Computed values

Compound; System; Method; Remark; Stored energy E_stored of the displacement damage after structural relaxation [eV]
WS2; recoiling S atom, 2H polytype, bonded to 3 W, 150-atom cell at 0 K, at r2SCAN+rVV10's lattice, kicked about 3° off [10-10], 65° from pointing at a bonded neighbour, on a line that passes 1.4 Å from the W atom 3.7 Å ahead, one trajectory after a recoil of 24.8 eV; HSE06 on r2SCAN geometries; not checked against measurements; 6.62